{"formula": "vapor-phase ligand metathesis of GaH2(CH3) with SiH4 giving GaH3 and SiH3CH3", "xc": "transition-state theory with Eckart tunneling on ωB97M-V//ωB97X-D3(BJ)", "remark": "not checked against measurements", "log10 of the reaction probability per collision (100 °C, high-pressure limit)": -20.6, "log10 of the reaction probability per collision (200 °C, high-pressure limit)": -17.1, "log10 of the reaction probability per collision (300 °C, high-pressure limit)": -14.8, "log10 of the reaction probability per collision (400 °C, high-pressure limit)": -13.2}
{"formula": "m-ZrO2", "case": "magnesium replacing zirconium complexed with hafnium replacing zirconium, q = -2", "xc": "DFT (r2SCAN)", "Bader charge of O (mean over 2 atoms 3.3 Å from the defect's centre) [e]": -1.31, "Bader charge of O (one atom 3.5 Å from the defect's centre) [e]": -1.32, "Bader charge of O (one atom 3.6 Å from the defect's centre) [e]": -1.31, "Bader charge of Zr (one atom 3.9 Å from the defect's centre) [e]": 2.65, "Bader charge of Zr (one atom 4.0 Å from the defect's centre) [e]": 2.65, "Bader charge of Zr (one atom 5.0 Å from the defect's centre) [e]": 2.63}
{"formula": "clean (-111) facet of m-HfO2", "case": "etch step *HfCl + HCl(g) → *HfCl-Cl + H (on 1 O), where Cl is shared with Hf (HCl splitting its H-Cl bond; once the site has reacted with 1 HCl), surface unit cell of 1.31 nm²", "xc": "RPBE//r2SCAN+rVV10", "remark": "not checked against measurements", "adsorption energy before reaction (negative if bound) [eV]": -0.20}
{"formula": "diamond-cubic Ge", "case": "fluorine interstitial complexed with a vacancy, at the measured lattice, charge 0, spin 1/2, about Cs symmetry, nucleus: Ge with 4 Ge at 2.45 Å, 4.0 Å from the atom with the most spin", "xc": "r2SCAN on HSE06 geometries", "remark": "sensitive to the k-mesh", "net spin on the atom (in its Voronoi cell) [electrons]": 0.043}